OH-terminated α-cristobalite SiO2(101) with 4.9 single Si-OH groups per nm², band of the symmetric C-H stretch of CH3 bonded to N (5 modes per cell) at the reacting site after the step Zr-O-H* + Hf(NMe2)4 → Zr-O-Hf(NMe2)3* + HNMe2 (earlier: ZrCl4 binds at O-H and loses Cl as HCl, then H2O replaces the grafted group's Cl with OH, releasing HCl (three times)), computational cell 1.6 nm² in area
functional: rev-vdW-DF2
remark: such values missed their lab check in r2SCAN+rVV10; the product may have lower forms
intensity-weighted mean harmonic frequency: 2858 1/cm